formula	system	theory	remark	result
a-HfO₂ with a surface OH coverage of 6.7 per nm²	reaction [C4H9S]* + Ru(tmm)(CO)3 → [C4H9S]Ru(tmm)(CO)2* + CO (Ru(tmm)(CO)3 = tricarbonyl(trimethylenemethane)ruthenium) at a full inhibitor layer of butanethiol (bound by BuSH + OH* → C4H9S* + H2O; 3.3 per nm²), 1.19 nm² cell, gas at 10 Pa	transition-state theory on r2SCAN+rVV10	not checked against measurements; an unconfirmed saddle; one patch of a glass that a learned potential made; with estimated vibrations	Arrhenius activation energy of the reaction from the adsorbed state (250 °C) 1.67 eV; log10 of the prefactor of the reaction from the adsorbed state in s⁻¹ (250 °C) 13.7; log10 of the rate constant of the reaction from the adsorbed state in s⁻¹ (250 °C) -2.4; log10 of the reverse rate constant in s⁻¹ (250 °C) 6.1; log10 of the reaction probability per collision (250 °C) -14.3
a-Al₂O₃ with a surface OH coverage of 7.2 per nm²	reaction [C2H3O2]* + Hf(NMe2)4 → NMe2* + [C2H3O2]Hf(NMe2)3* (Hf(NMe2)4 = tetrakis(dimethylamido)hafnium) at a full inhibitor layer of acetic acid (bound by AcOH + OH* → C2H3O2* + H2O; 5.4 per nm²), less one molecule per cell,, 1.11 nm² cell, gas at 10 Pa	transition-state theory on ωB97M-V//r2SCAN+rVV10	not checked against measurements; one patch of a glass that a learned potential made; the reference layer relaxed to a lower form; the slab has a lower form; with estimated vibrations	Arrhenius activation energy of the reaction from the adsorbed state (250 °C) 1.60 eV; log10 of the rate constant of the reaction from the adsorbed state in s⁻¹ (250 °C) -2.3; log10 of the forward rate per site in s⁻¹, ignoring the reverse reaction (250 °C) -11.4
NH₂/NH-terminated amorphous Si₃N₄ (4.3 NH₂/nm², 4.3 NH/nm²)	reaction phenol → OPh* + H* (by O-H scission, opening one of the surface's Si-N bonds), 1.16 nm² cell, gas at 10 Pa	transition-state theory on HSE06-D3(BJ)//r2SCAN+rVV10	r2SCAN+rVV10 missed its lab check on sticking probabilities; its edge-sharing tetrahedra may be unusually reactive; one patch of a glass that a learned potential made; the slab has a lower form	Arrhenius activation energy of the reaction from the adsorbed state (250 °C) 1.25 eV; log10 of the rate constant of the reaction from the adsorbed state in s⁻¹ (250 °C) 0.6; log10 of the reverse rate constant in s⁻¹ (250 °C) -1.5; log10 of the forward rate per site in s⁻¹, ignoring the reverse reaction (250 °C) -2.2
SiO₂ (amorphous, 4.1 surface F per nm²)	reaction F* + HfCl4 → Cl* + HfFCl3, 1.45 nm² cell, gas at 10 Pa	transition-state theory on rev-vdW-DF2//r2SCAN+rVV10	this method missed its lab check on sticking probabilities; an unconfirmed saddle; one patch of a glass that a learned potential made; the slab has a lower form; with estimated vibrations	Arrhenius activation energy of the reaction from the adsorbed state (250 °C) 0.96 eV; log10 of the rate constant of the reaction from the adsorbed state in s⁻¹ (250 °C) 3.0; log10 of the reverse rate constant in s⁻¹ (250 °C) 7.3; log10 of the reaction probability per collision (250 °C) -10.2
bare ruthenium(0001)	reaction [C2H3O2]* + HfCpCl3 → Cl* + [C2H3O2]Hf(C5H5)Cl2* (HfCpCl3 = trichloro(cyclopentadienyl)hafnium) at a full inhibitor layer of acetic acid (bound by AcOH → C2H3O2* + ½ H2; 7.6 per nm²), 1.57 nm² cell, gas at 10 Pa	transition-state theory on optB88-vdW//r2SCAN+rVV10	not checked against measurements; a higher saddle may lie on the way; with estimated vibrations	Arrhenius activation energy of the reaction from the adsorbed state (250 °C) 2.42 eV; log10 of the rate constant of the reaction from the adsorbed state in s⁻¹ (250 °C) -11.5; log10 of the reaction probability per collision (250 °C) -25.0
bare tungsten(110)	reaction HfCp(NMe2)3 → C11H22HfN3* + H* (by C-H scission; HfCp(NMe2)3 = (cyclopentadienyl)tris(dimethylamido)hafnium) at a full inhibitor layer of C6H6 (bound by C6H6 → C6H5* + ½ H2; 2.7 per nm²), less one molecule per cell,, 1.48 nm² cell, gas at 10 Pa	transition-state theory on optB88-vdW//r2SCAN+rVV10	not checked against measurements; with estimated vibrations	Arrhenius activation energy of the reaction from the adsorbed state (250 °C) 1.08 eV; log10 of the rate constant of the reaction from the adsorbed state in s⁻¹ (250 °C) 2.7; log10 of the reverse rate constant in s⁻¹ (250 °C) 2.4; log10 of the reaction probability per collision (250 °C) -4.1
bare Cu(111)	reaction Ru(EtCp)2 → C14H17Ru* + H* (by C-H scission; Ru(EtCp)2 = bis(ethylcyclopentadienyl)ruthenium) at a full inhibitor layer of HCOOH (bound by HCOOH → CHO2* + ½ H2; 6.7 per nm²), less one molecule per cell,, 1.48 nm² cell, gas at 10 Pa	transition-state theory on optB88-vdW//r2SCAN+rVV10	not checked against measurements; an unconfirmed saddle; with estimated vibrations	Arrhenius activation energy of the reaction from the adsorbed state (250 °C) 1.80 eV; log10 of the rate constant of the reaction from the adsorbed state in s⁻¹ (250 °C) -3.5; log10 of the reverse rate constant in s⁻¹ (250 °C) 11.2; log10 of the reaction probability per collision (250 °C) -11.7